Computed values

Formula & Case & Method & Remark & Result \\
\hline
vacancy-compensated Sr-doped ZrO$_2$ (monoclinic, P21/c) with 6.25% Sr on cation sites and 3.12% vacancies on O sites & lattice-matched to the polar phase's (111) plane under +2% biaxial strain, own minimum-energy orientation, cation disorder from a single Zr$_{30}$Sr$_2$O$_{62}$ SQS & r2SCAN+rVV10 & - & effective coordination number of Sr 5.8; mean bond length of Sr 2.414 Å; effective coordination number of Zr 6.5; mean bond length of Zr 2.135 Å; effective coordination number of O 3.3; mean bond length of O 2.137 Å \\
antipolar Pbca-Hf$_{0.5}$Zr$_{0.5}$O$_2$ with 3.12% of the host cations replaced by strontium and 1.56% of the oxygen sites left vacant to compensate & zero stress, one Zr$_{16}$Hf$_{15}$SrO$_{63}$ special quasirandom structure (SQS) & r2SCAN+rVV10 & - & effective coordination number of Sr 6.3; mean bond length of Sr 2.454 Å; effective coordination number of Hf 6.7; mean bond length of Hf 2.128 Å; effective coordination number of Zr 6.7; mean bond length of Zr 2.146 Å \\
Ca-doped SrZrO$_3$ perovskite (6 Ca replacing Sr per 8 f.u.) & SQS, no configurational averaging, zero stress, space group: P21/m & r2SCAN+rVV10 & not checked against measurements & effective coordination number of Sr 7.1; largest displacement of Sr from its ideal site 0.25 Å; mean bond length of Zr 2.098 Å; shortest bond of Zr 2.079 Å; effective coordination number of Zr 6; largest displacement of Zr from its ideal site 0.04 Å \\
Sr-doped tetragonal (P42/nmc) Hf$_{0.5}$Zr$_{0.5}$O$_2$ with Sr on 6.25% of cation sites and compensating vacancies on 3.12% of O sites & lattice-matched to the polar phase's (111) plane under -2% biaxial strain, own minimum-energy orientation, cation disorder from a single Hf$_{15}$Zr$_{15}$Sr$_2$O$_{62}$ SQS & r2SCAN+rVV10 & the tetragonal cell is distorted, and is tetragonal only on average & effective coordination number of Sr 6.8; mean bond length of Sr 2.468 Å; effective coordination number of Hf 6.5; mean bond length of Hf 2.117 Å; effective coordination number of Zr 6.7; mean bond length of Zr 2.148 Å \\
Ba-doped SrTiO$_3$ perovskite (1 Ba replacing Sr per 4 f.u.) & (001) film clamped to the lattice of SrVO3, space group Cmm2 & r2SCAN+rVV10 & not checked against measurements; for one orientation of the dopants & effective coordination number of Sr 11.3; largest displacement of Sr from its ideal site 0.15 Å; mean bond length of Ti 1.917 Å; shortest bond of Ti 1.833 Å; effective coordination number of Ti 5.4; largest displacement of Ti from its ideal site 0.20 Å \\
perovskite SrTiO3 with 3 Ba for Sr in 4 formula units & lowest arrangement found, (001) film clamped to the lattice of SrVO3, space group P4mm & r2SCAN+rVV10 & not checked against measurements; functionals give different forms of the perovskite cell; for one orientation of the dopants & effective coordination number of Sr 10.6; largest displacement of Sr from its ideal site 0.29 Å; mean bond length of Ti 1.899 Å; shortest bond of Ti 1.802 Å; effective coordination number of Ti 5; largest displacement of Ti from its ideal site 0.32 Å \\
vacancy-compensated Sr-doped HfO$_2$ (monoclinic, P21/c) with 6.25% Sr on cation sites and 3.12% vacancies on O sites & lattice-matched to the polar phase's (001) plane under -2% biaxial strain, own minimum-energy orientation, cation disorder from a single Hf$_{30}$Sr$_2$O$_{62}$ SQS & r2SCAN+rVV10 & - & effective coordination number of Sr 5.7; mean bond length of Sr 2.393 Å; effective coordination number of Hf 6.4; mean bond length of Hf 2.102 Å; effective coordination number of O 3.3; mean bond length of O 2.107 Å \\
perovskite SrTiO3 with 1 Ba for Sr in 4 formula units & (001) film at -1% biaxial strain, space group P4mm & r2SCAN+rVV10 & not checked against measurements; for one orientation of the dopants & effective coordination number of Sr 11.9; largest displacement of Sr from its ideal site 0.10 Å; mean bond length of Ti 1.943 Å; shortest bond of Ti 1.853 Å; effective coordination number of Ti 5.8; largest displacement of Ti from its ideal site 0.13 Å \\